Calculated properties

| formula | system | method | remark | result |
|---|---|---|---|---|
| monoclinic hafnia | La dopant on a Hf site neighboring a S dopant on an O site (La_Hf–S_O), charge 0, spin 1/2, on the O site with 3 Hf at a mean 2.08 Å, about C1 symmetry, nucleus: O with 3 Hf at 2.09 to 2.23 Å and 1 La at 2.42 Å, 3.01 Å from the atom with the most spin | PBEsol on HSE06 geometries | this charge is never the stable one | Fermi contact hyperfine coupling a_iso of ¹⁷O -5.22 MHz; anisotropic ¹⁷O hyperfine coupling constant b (A∥ = a + 2b) -4.23 MHz; quadrupolar coupling constant χ of oxygen-17 0.80 MHz; spin-up minus spin-down electron count in the atom's Voronoi cell 0.030 electrons |
| corundum (aluminum oxide) | Os dopant on an Al site (Os_Al), charge -2, spin 1/2, about C1 symmetry, nucleus: O with 4 Al at 1.84 to 2.05 Å, 4.78 Å from the atom with the most spin | DFT-HSE06 | this charge is never the stable one | Fermi contact hyperfine coupling a_iso of ¹⁷O -10.6 MHz; anisotropic ¹⁷O hyperfine coupling constant b (A∥ = a + 2b) -1.17 MHz; quadrupolar coupling constant χ of oxygen-17 3.80 MHz; quadrupolar asymmetry parameter η_Q 0.33; spin-up minus spin-down electron count in the atom's Voronoi cell 0.008 electrons; N_s↑ − N_s↓ in the atom's PAW sphere 0.001 electrons |